With PBE0-D3(BJ), we obtain for the gas-phase reaction BiH2Cl → BiH2 + Cl a Bi-Cl distance to the leaving ligand in the reactant of 2.449 Å, a total Wiberg-Mayer bond order to the leaving ligand of 0.83, a relaxed force constant of the bond that breaks of 193 N/m, a Bader charge on the leaving ligand in the reactant of -0.55 e and an electronic dissociation energy to unrelaxed fragments of 315 kJ/mol.